Simulation summary

crystal, case, theory, remark, result
a free-standing (011) film of 5 cation layers cut from antipolar orthorhombic (Pbca) Hf0.5Zr0.5O2, "indexed on a 10.0 × 5.2 × 5.1 Å cell, Hf and Zr in alternate planes, bare", one-shot HSE06 on r2SCAN+rVV10 orbitals and geometries, not checked against measurements; it may have no barrier to the lower form; only metastable, surface energy per unit area (mean of both faces) 1.72 J m-2; excess energy over the monoclinic bulk crystal (space group P21/c) 839.5 meV per cation
a free-standing (111) film of 5 cation layers cut from cubic (Fm-3m) HfO2, "bare, held to its symmetry", r2SCAN on r2SCAN+rVV10 geometries, not checked against measurements; keeps its phase only while its symmetry is held, surface energy per unit area (mean of both faces) 1.09 J m-2; excess energy over the monoclinic bulk crystal (space group P21/c) 532.2 meV per cation; unsigned vacuum potential jump ΔV_vac between opposite faces 0.00 eV
3-cation-layer free-standing (0001) slab of hexagonal wurtzite ZnO (P63mc), "2×2 cell, with 2 × (F⁻ added on the positive face and H⁺ added on the negative face) per 36 Å² cell", r2SCAN on r2SCAN+rVV10 geometries, not checked against measurements, "surface energy per unit area (mean of both faces, relative to the crystal and free HF at 0 K) 0.32 J m-2; energy relative to bulk wurtzite (P63mc) and isolated HF at 0 K 119.0 meV per cation"
CoSi2 (cobalt disilicide), "(553)-oriented surface, fluorite structure, unreconstructed, terrace ending in a whole Si-Co-Si layer, vicinal to (111), third lowest-energy edge termination in PBEsol at midway chemical potentials, whose least coordinated atom is Co with 4 neighbours, with 1 fewer Si atom per period than the crystal and its terraces would have", DFT (PBEsol), not checked against measurements, surface energy per unit area (chemical potentials midway between the pure elements' limits) 2.17 J m-2